Computed values

According to ωB97M-V//ωB97X-D3(BJ), the gas-phase dissociative ionization e⁻ + SiMe3(hfac) → SiMe3 + hfac⁺ (rearranged) + 2 e⁻ (hfac: hexafluoroacetylacetonato) (remark: not checked against measurements) has a thermochemical reaction threshold ΔE(0 K) of 14.69 eV.